Computed values

Calculations on Cl at the coincidence boundary between Cu (111) and Ti (0001) (lowest-energy interstitial configuration, solute areal density 1/(0.66 nm²), 4-to-3 surface-cell match at 30° rotation, Ti strained -0.6% and -0.6% to fit) with DFT-r2SCAN (remark: not checked against measurements; an idealized interface, with no sites tried inside the Ti; a lower, rearranged form isn't counted) yield a segregation energy from a substitutional site in bulk Cu (negative if bound) of -0.18 eV. Calculations on substitutional Al on the Hf site with a paired O vacancy at the 180° domain boundary on the (100) plane in polar Pca2₁ Hf0.5Zr0.5O2 (cation layers stacked alternately along c, same tetragonal pattern and aligned polar layers across the wall, defect (q = +1) on nonpolar parent sites (0, 0, 0) and (0.25, -0.25, 0.25), O site of coordination number 3, one defect for every 51 Å² of wall) with PBEsol on r2SCAN+rVV10 geometries (remark: not checked against measurements; the defect partly reverses its neighbours; the defect changes its form as the wall passes; uncorrected for its images' field, which can attract the wall) yield a size of its energy difference between the two domains of 0.369 eV. Calculations on the gas-phase ion-pair formation e⁻ + GaMe2(OtBu) → GaMe2⁺ + OtBu⁻ + e⁻ with r2SCAN-D4//ωB97X-D3(BJ) (remark: not checked against measurements) yield a thermochemical threshold energy at 0 K of 8.21 eV. Calculations on the transition state for diffusion of H into the Ru(0001) surface (the most weakly bound atom of an adsorbed layer of 15.7 H atoms/nm² (9 per cell), with the others left on the surface, between its most stable site on the surface and that up to 2.15 Å deep) with rev-vdW-DF2 yield a largest displacement of a host atom (in the cell, from all its H atoms together) of 0.14 Å and a strain energy of the host lattice (in the cell, from all its H atoms together) of 0.38 eV. With ωB97M-V/SMD//B3LYP-D4 with 12 explicit outer waters, we obtain for aqueous [Cu(OH)2(H2O)3] (square pyramidal, doublet) a mean total intrinsic atomic orbital charge on the outer waters of -0.11 e. With r2SCAN-D4//ωB97X-D3(BJ), we obtain for the gas-phase DEA reaction e⁻ + MgO → Mg + O⁻ (remark: not checked against measurements) a thermochemical threshold energy at 0 K of 1.12 eV. With r2SCAN+rVV10, we obtain for antipolar orthorhombic Pbca HfO2 with a barium cation fraction of 9.38% and a compensating oxygen-vacancy concentration of 4.69% of O sites (fully relaxed, single Hf29Ba3O61 SQS) a mean Bader charge of Ba of 1.54 e, a mean Bader charge of Hf of 2.71 e and a mean Bader charge of O of -1.36 e. Calculations on electron ionization of gaseous AgCl(N2) with neutral loss of AgCl to leave N2⁺ and 2 free electrons with ωB97M-V//ωB97X-D3(BJ) (remark: not checked against measurements) yield a thermochemical threshold energy at 0 K of 16.40 eV.